Computed values

Calculations on an Al(110) substrate with a pseudomorphic Cu coating with RPBE (remark: the same calculation in r2SCAN+rVV10 missed its lab check on wetting; two layers have merged into one denser, buckled layer) yield a per-atom energy of added monolayer 2 with the unstrained bulk metal as zero of 0.30 eV and a per-atom energy of added monolayer 3 with the unstrained bulk metal as zero of -0.12 eV. With rev-vdW-DF2, we obtain for an Cu(111) substrate with a pseudomorphic Ir coating (remark: the same calculation in r2SCAN+rVV10 missed its lab check on wetting; a stack has a lower form in a 2×2 cell) a per-atom energy of added monolayer 2 with the unstrained bulk metal as zero of 0.59 eV and a per-atom energy of added monolayer 3 with the unstrained bulk metal as zero of 0.37 eV. With rev-vdW-DF2, we obtain for pseudomorphic V on TiN(111) with 1 ML O in place of the next N layer (remark: the same calculation in r2SCAN+rVV10 missed its lab check on wetting; a layer relaxed to another structure in this method; an idealized termination) a per-atom energy of added monolayer 2 with the unstrained bulk metal as zero of -0.22 eV and a per-atom energy of added monolayer 3 with the unstrained bulk metal as zero of 0.26 eV. With GGA-PBEsol, we obtain for an Ag(110) substrate with a pseudomorphic Pt coating (remark: the same calculation in r2SCAN+rVV10 missed its lab check on wetting; two layers have merged into one denser, buckled layer) a per-atom energy of added monolayer 2 with the unstrained bulk metal as zero of -0.13 eV and a per-atom energy of added monolayer 3 with the unstrained bulk metal as zero of 0.24 eV. With r2SCAN+rVV10, we obtain for an Pd(110) substrate with a pseudomorphic Ti coating (remark: this method missed its lab check on wetting; the slab's magnetism may be an artefact; a stack has a lower form in a 2×2 cell) a per-atom energy of added monolayer 2 with the unstrained bulk metal as zero of 0.42 eV. With GGA-PBEsol, we obtain for an Ni(100) substrate with a pseudomorphic Ru coating (remark: the same calculation in r2SCAN+rVV10 missed its lab check on wetting; the program warned about an electronic state) a per-atom energy of added monolayer 2 with the unstrained bulk metal as zero of 0.69 eV, a per-atom energy of added monolayer 3 with the unstrained bulk metal as zero of 0.49 eV and an energy per atom to bury the first monolayer beneath the top substrate layer of -0.07 eV. With r2SCAN+rVV10, we obtain for pseudomorphic V on Pd(110) (remark: this method missed its lab check on wetting; the slab's magnetism may be an artefact) a per-atom energy of added monolayer 2 with the unstrained bulk metal as zero of 0.32 eV, a per-atom energy of added monolayer 3 with the unstrained bulk metal as zero of -0.16 eV and an energy per atom to bury the first monolayer beneath the top substrate layer of -0.53 eV. With GGA-PBEsol, we obtain for an Ag(110) substrate with a pseudomorphic Co coating (remark: the same calculation in r2SCAN+rVV10 missed its lab check on wetting; two layers have merged into one denser, buckled layer) a per-atom energy of added monolayer 2 with the unstrained bulk metal as zero of 0.55 eV and a per-atom energy of added monolayer 3 with the unstrained bulk metal as zero of -0.10 eV. With r2SCAN+rVV10, we obtain for an Ni(111) substrate with a pseudomorphic Cu coating (remark: this method missed its lab check on wetting; the program warned about an electronic state) a per-atom energy of added monolayer 2 with the unstrained bulk metal as zero of 0.01 eV and a per-atom energy of added monolayer 3 with the unstrained bulk metal as zero of 0.00 eV.